compound  case  functional  remark  per-atom atomization energy of the supported cluster, to free atoms and the bare surface [eV]
3-atom Co cluster on H-covered Ge(100)-(2×1), each dimer atom bearing one H  minimum-energy geometry found, adsorbate–surface reaction allowed  r2SCAN+rVV10  this method missed its lab check; an atom lies within the surface; it reacts with the surface, and a lower structure may well be missing  3.41